Compound	Case	Method	Remark	Solute binding energy at the most stable site relative to an interstitial site in bulk Mo, negative if bound [eV]
bcc Mo Σ13 (431)[$\bar{1}$11] symmetric tilt grain boundary containing N	one solute atom per 1.01 nm²	r²SCAN	this method missed its lab check	-1.66
O segregant at the coincidence interface between Mo(110) and β-Si$_3$N$_4$(0001)	one solute atom per 1.05 nm², matched at 15:2 surface cells, rotated by 19.5°, Si3N4 strained by 3.6% and 1.5%	RPBE	not checked against measurements; an idealized interface, with no sites tried inside the Si3N4	-2.75
N at the coincidence interface of Mo(110) with N-terminated WC-type TaN(0001)	one solute atom per 1.05 nm², matched at 15:14 surface cells, rotated by 0.4°, TaN strained by 1.4% and -0.7%	RPBE	not checked against measurements; an idealized interface, with no sites tried inside the TaN	-1.91